Task: estimate the r2SCAN result for Gd2S3-type Y2O3 (Pnma).
Answer: energy difference ΔE with respect to the Ia-3 phase 101.9 meV/atom